{"compound": "surfaceward diffusion of Cl at C49-TiSi2(021) (Si termination)", "system": "axes a < c < b, 1.2 Cl atoms/nm², from its most stable site 2.37 to 4.73 Å deep to that up to 2.37 Å deep", "method": "rev-vdW-DF2", "remark": "not checked against measurements; the real surface would probably be partly covered by its own adatoms; metastable, as a structure with a displaced host atom lies over 1 eV lower; the saddle leads to a state with a displaced host atom; not the effective barrier, as the route passes a lower minimum that would trap the atom", "transition-state energy relative to the initial state, excluding zero-point energy [eV]": 0.86}
{"compound": "inward migration of hydrogen at the Ni/Si-terminated (010) surface of NiSi", "system": "lattice setting b < a < c, most weakly held atom of the H overlayer at 10.4 × 10¹⁴ atoms/cm² (6 per cell), the remaining atoms left on the surface, initial state the most stable site at depth ≤ 2.15 Å, final state the most stable site at depth 2.15–4.3 Å", "method": "rev-vdW-DF2", "remark": "not checked against measurements; not the effective barrier, as the route passes a lower minimum that would trap the atom", "transition-state energy relative to the initial state, excluding zero-point energy [eV]": 0.28}